Simulation summary

Compound, Symmetry, Case, Method, Shear modulus μ [GPa], Tensile modulus [GPa]
Sc3ZrIr3, R-3, no spin, r2SCAN, 52.8, 142
Hf2CoAs, P21/m, -, r2SCAN, 87, 219
K6Li2MnMo6O24·12H2O, "R-3m, no. 166", -, r2SCAN+U+rVV10, 9, 24
MgZn3S4, P-43m, -, r2SCAN+rVV10, 30, 79
CaV2O5, "Pmmn, no. 59", -, r2SCAN, 49, 122
CoPb2, "I4/mcm, no. 140", -, r2SCAN, 28, 71
ZrMo7, "Im-3m, no. 229", -, r2SCAN, 104, 273
In2TeS4, "I4/m, no. 87", -, r2SCAN+rVV10, 18, 45